intermetallic TaAuAl (space group I4mm)
functional: WC
density of states within about 0.2 eV of the Fermi energy: 0.540 states/eV per atom
mean carrier speed at the Fermi energy: 4.068 10⁵ m/s

Hf3TaO (hafnium tantalum oxide) (space group Pm-3m), +4.5% uniaxial strain along [110], other dimensions held
functional: HSE06
lowest zone-center optical phonon frequency (negative if imaginary): 89.83 cm-1

BaCa3Zn2 (space group P4mm)
functional: r²SCAN
length of lattice vector a: 3.795 Å
lattice parameter c: 13.75 Å
calculated density: 3.256 g cm⁻³
average nearest-neighbor distance ⟨d_NN⟩: 3.221 Å
mean bond length at the Zn site for 8-fold coordination: 3.249 Å

KNaCdTe2 (potassium sodium cadmium telluride) (space group I-4m2)
functional: LDA
average volume per atom: 31 Å³/atom

Al1 Ga1 O2 S2 Zn1 (space group C2)
functional: HSE06
lowest zone-center optical phonon frequency (negative if imaginary): 109.6 cm-1

Ga2 In2 P1 Sb3 (space group P3m1), +1.6% uniaxial strain along [0001]
functional: vdW-DF2
average volume per atom: 34 Å³/atom

intermetallic ScPtNiCu (space group Pmmm)
functional: HSE06
ΔE_f: -0.7 eV atom⁻¹

intermetallic MgScYAl (space group F-43m)
functional: r²SCAN
calculated band gap: 0.0 eV